Simulation summary

r²SCAN+rVV10 predicts that a Pb monomer on Pd(111) (remark: this method missed its lab check on metal adatoms; the slab's magnetism may be an artefact) has a ΔE_ads from the free atom (negative = exothermic) of -4.758 eV.

r²SCAN+rVV10 gives a single Cr adatom on bare CoSi2(111), ending in a Si-Co-Si trilayer (remark: this method missed its lab check on metal adatoms; functionals disagree on its spin) a ΔE_ads from the free atom (negative = exothermic) of -4.149 eV.

DFT-PBEsol gives a Pt monomer on Nb(100) (remark: the same calculation in r2SCAN+rVV10 missed its lab check on metal adatoms) a ΔE_ads from the free atom (negative = exothermic) of -7.879 eV.

r²SCAN+rVV10 predicts that a Cl monomer on Rh(110) (remark: not checked against measurements; the slab's magnetism may be an artefact) has a ΔE_ads from the free atom (negative = exothermic) of -3.789 eV.

DFT-PBEsol predicts that a lone Ge adatom on F/Si(111) with every first-layer Si atom bearing one F (remark: not checked against measurements; the adatom is metastable, as it's lower once it enters or rearranges the surface; an idealized termination) has a ΔE_ads from the free atom (negative = exothermic) of -1.212 eV.

DFT-PBEsol predicts that one W atom adsorbed on the Ti(0001) slab with an applied equibiaxial tensile strain of 3% (remark: the same calculation in r2SCAN+rVV10 missed its lab check on metal adatoms; functionals disagree on its spin) has a ΔE_ads from the free atom (negative = exothermic) of -6.767 eV.

r²SCAN+rVV10 predicts that a single adatom of Si on a one-layer-thick MoTe₂ sheet (remark: not checked against measurements; functionals disagree on its spin) has a ΔE_ads from the free atom (negative = exothermic) of -1.396 eV.

RPBE predicts that an isolated Al adatom on Al(111) with 0.25 ML of Ti substituted into the surface layer (remark: the same calculation in r2SCAN+rVV10 missed its lab check on metal adatoms; the added element's arrangement is assumed) has a ΔE_ads from the free atom (negative = exothermic) of -2.252 eV.

HSE06+D3(BJ)//r²SCAN+rVV10 predicts that a single Cr adatom on 4H-SiC(0001), with one H on each top Si atom (remark: the same calculation in r2SCAN+rVV10 missed its lab check on metal adatoms) has a ΔE_ads from the free atom (negative = exothermic) of -0.577 eV.

rev-vdW-DF2 gives a N adatom on bare RuO₂(110) (remark: not checked against measurements; the adatom is metastable, as it's lower once it enters or rearranges the surface) a ΔE_ads from the free atom (negative = exothermic) of -4.008 eV.

DFT-PBEsol predicts that a single Rh adatom on Re(0001) (remark: the same calculation in r2SCAN+rVV10 missed its lab check on metal adatoms) has a ΔE_ads from the free atom (negative = exothermic) of -6.173 eV.

rev-vdW-DF2 predicts that an isolated F adatom on the clean, W-terminated WC(0001) surface (remark: not checked against measurements) has a ΔE_ads from the free atom (negative = exothermic) of -5.247 eV.

r²SCAN+rVV10 predicts that a B monomer on Cu(110) (remark: not checked against measurements; the adatom is metastable, as it's lower once it enters or rearranges the surface) has a ΔE_ads from the free atom (negative = exothermic) of -5.308 eV.

RPBE predicts that a lone tungsten adatom on a pseudomorphic Ru monolayer film on Ta(110) (remark: the same calculation in r2SCAN+rVV10 missed its lab check on metal adatoms; a lower site may have been missed; the adatom is metastable, as it's lower once it enters or rearranges the surface; the adatom is partly embedded, or the surface buckles under it; the clean slab's structure differs between functionals; the added element's arrangement is assumed) has a ΔE_ads from the free atom (negative = exothermic) of -6.596 eV.

RPBE predicts that an isolated W adatom on Au(111) under 1.5% biaxial compressive strain (remark: the same calculation in r2SCAN+rVV10 missed its lab check on metal adatoms; the adatom is metastable, as it's lower once it enters or rearranges the surface) has a ΔE_ads from the free atom (negative = exothermic) of -2.515 eV.

DFT-PBEsol predicts that an isolated Ni adatom on Ir(111) under 1.5% biaxial compressive strain (remark: the same calculation in r2SCAN+rVV10 missed its lab check on metal adatoms) has a ΔE_ads from the free atom (negative = exothermic) of -4.592 eV.